| Formula | Symmetry | Theory | Theoretical band gap [eV] |
|---|---|---|---|
| AuAgCl4 | C2/c | HSE06+D3(BJ) | 1.95 |